PBE run on TiTa2NbC4 (P2/m) finished: density of electronic states g(E) within roughly 0.2 eV on either side of the Fermi level = 0.343 states/eV per atom
PBE run on ZrMoN2 (P-3m1), (11-20) plane strained biaxially by +3% finished: density of electronic states g(E) within roughly 0.2 eV on either side of the Fermi level = 0.317 states/eV per atom, E_strained − E_unstrained = 35.43 meV per atom, mean in-plane stress (negative in compression) = 16.83 GPa
LAK run on MgHgSe2 (P4/mmm), pressurized to 1.5 GPa finished: density of electronic states g(E) within roughly 0.2 eV on either side of the Fermi level = 0.234 states/eV per atom, average electron speed at the Fermi level = 5.300 10⁵ m/s
PBEsol run on LaLuNi2O6 (Imm2), NM calculation finished: density of electronic states g(E) within roughly 0.2 eV on either side of the Fermi level = 0.391 states/eV per atom, total energy relative to the FM-initialised calculation = 1.16 meV per Ni atom
PBEsol run on Li3ZnSn (R3m) finished: density of electronic states g(E) within roughly 0.2 eV on either side of the Fermi level = 0.217 states/eV per atom
LDA run on TaNb2CN2 (Immm) finished: density of electronic states g(E) within roughly 0.2 eV on either side of the Fermi level = 0.416 states/eV per atom
AM05 run on TaNi3Cu3Ga (Pmmm), pressurized to 12 GPa finished: density of electronic states g(E) within roughly 0.2 eV on either side of the Fermi level = 0.898 states/eV per atom
PBE run on NiCdCuAl (F-43m) finished: density of electronic states g(E) within roughly 0.2 eV on either side of the Fermi level = 0.396 states/eV per atom, average electron speed at the Fermi level = 8.321 10⁵ m/s
PBEsol+U run on VAlO3 (R32) (remark: doubtful: the cell isn't fully relaxed) finished: density of electronic states g(E) within roughly 0.2 eV on either side of the Fermi level = 0.556 states/eV per atom, spin polarization near the Fermi level = 100 %, maximum site-projected spin moment = 1.941 μ_B
PBE+D3(BJ) run on Sn3SSe5 (P3m1), on the lattice of Pt3SSe5 finished: density of electronic states g(E) within roughly 0.2 eV on either side of the Fermi level = 0.258 states/eV per atom
RPBE run on W2CoNi (Fm-3m), pressurized to 6 GPa (remark: doubtful) finished: density of electronic states g(E) within roughly 0.2 eV on either side of the Fermi level = 1.521 states/eV per atom, average electron speed at the Fermi level = 2.910 10⁵ m/s
LAK run on CuIn (P-6m2), lattice parameters set to AgIn values finished: density of electronic states g(E) within roughly 0.2 eV on either side of the Fermi level = 0.349 states/eV per atom, average electron speed at the Fermi level = 10.21 10⁵ m/s
PBE+D3(BJ) run on MoSbF (P-6m2), lattice parameters set to MoAsF values finished: density of electronic states g(E) within roughly 0.2 eV on either side of the Fermi level = 0.750 states/eV per atom, spin polarization near the Fermi level = 30.49 %, maximum site-projected spin moment = 0.685 μ_B
PBEsol run on ScTaAl2As2 (F222) finished: density of electronic states g(E) within roughly 0.2 eV on either side of the Fermi level = 0.445 states/eV per atom
r2SCAN run on FeCu2PtNi4 (P4mm) finished: density of electronic states g(E) within roughly 0.2 eV on either side of the Fermi level = 0.835 states/eV per atom, spin polarization near the Fermi level = -53.76 %, maximum site-projected spin moment = 3.175 μ_B
r2SCAN+rVV10 run on Sn (Fm-3m) finished: density of electronic states g(E) within roughly 0.2 eV on either side of the Fermi level = 0.504 states/eV per atom